DFT results

- hydroxylated hexagonal La2O3(0001) at a coverage of 10.0 OH per nm², reaction O-H* + TiCl4 → O-TiCl3* + HCl (first ligand exchange), 1.20 nm² simulation cell: ωB97M-V//r²SCAN+rVV10 (remark: not checked against measurements) energy of the separated products relative to the separated reactants -1.68 eV, reaction energy at the most stable site found, from separated reactants to separated products -2.52 eV, reaction energy from separated reactants to adsorbed products, before desorption -1.81 eV, energy needed to release the adsorbed product into the gas phase 0.12 eV
- tetragonal (P42/nmc) Hf0.75Zr0.25O2 with Mg on 6.25% of the cation sites and compensating vacancies on 3.12% of the O sites, stress-free, one quasi-random Hf23Zr7Mg2O62 cell: r²SCAN (remark: not checked against measurements; the tetragonal cell is distorted, and is tetragonal only on average) calculated band gap E_g (counting any defect levels) 4.7 eV
- bare Ag(111), ordered monolayer of the carboxylic acid C8H8O2 (R-COOH → RCOO* + ½ H2, R = benzyl), 3.97 molecules per nm², 2 per cell: rev-vdW-DF2 (remark: this kind of calculation missed its lab check; such changes were mostly too negative) work function difference (coated minus uncoated) -0.12 eV
- O-site F dopant in amorphous InGaZnO (In/Ga/Zn = 2/3/1), O site with bonds to Ga (1.86, 1.87 Å) and In (2.30 Å) before defect formation, ε_F at the CBM, μ = ½E(F2) and ½E(O2): HSE06 (relaxed in HSE06) (remark: a learned potential made the glass; not checked against measurements; one site in one model; includes a lasting rearrangement of the glass) defect formation energy E^f[X^q] for q = +1 -0.69 eV